Calculated properties

Calculations on KRbH2I4 [I422] with DFT (LDA) yield a mean electron mass of 0.82 electron masses. Calculations on RbBa$_{2}$SbO [P4/mmm] with MGGAC yield a mean electron mass of 0.23 electron masses. Calculations on RbGeAs [P3m1] with DFT-PBEsol (remark: doubtful: the gap is so narrow that the bands may be inverted) yield a mean electron mass of 0.69 electron masses. With hybrid DFT (HSE06), we obtain for Ba$_{3}$SiSe$_{5}$ [I4/mcm] a mean electron mass of 0.49 electron masses.